Calculated properties

[r2SCAN] α-PbO2-type germania, -1.5% isotropic strain within the (001) plane: static dielectric constant = 12.3 [measured: unstrained GeO2 (phase not stated): static permittivity 7.44 (in the basal plane, 298 K, infrared)]
[MACE-MPA-0 (machine-learned potential)] Sc4Zr2In2ON (I4/mmm, tetragonal): shear modulus (Hill average) = 68.06 GPa, Young's modulus (Hill average) = 167.1 GPa, highest zone-centre vibration of the computed cell = 427.3 cm⁻¹, energy of mixing from Sc2ZrInO and Sc2ZrInN in the P4/mmm structure = -8.653 meV/atom, Poisson's ratio (Hill average) = 0.228, longitudinal speed of sound in a polycrystal = 5.816 km/s